{"compound": "α-cristobalite SiO2(101) with 4.9 single silanols per nm²", "system": "reaction O-MoOCl3* + H2S → O-MoOCl2(SH)* + HCl (co-reactant's ligand exchange; following O-H* + MoOCl4 → O-MoOCl3* + HCl; the grafted Mo is bonded to one O of the surface), 1.63 nm² cell", "method": "transition-state theory on r2SCAN+rVV10", "remark": "this method missed its lab check on barriers; the products lie above the transition state", "log10 of the rate constant of crossing the barrier in s⁻¹ (from the adsorbed state, 300 °C)": 8.1, "log10 of the rate constant of crossing the barrier in s⁻¹ (from the adsorbed state, 400 °C)": 8.7}